DFT results

| crystal | space group | functional | result |
|---|---|---|---|
| KBSe3 | Cc | PBEsol | net moment 0.00 μB/atom |
| GaTaO4 (gallium orthotantalate) | C2/m | r2SCAN+rVV10 | energy of formation -2.71 eV/atom |
| Cs2S (dicesium sulfide) | Fm-3m | r2SCAN+rVV10 | net moment 0.00 μB/atom |
| K3CuGe4 | Pmmn | PBE | calculated band gap 0.84 eV |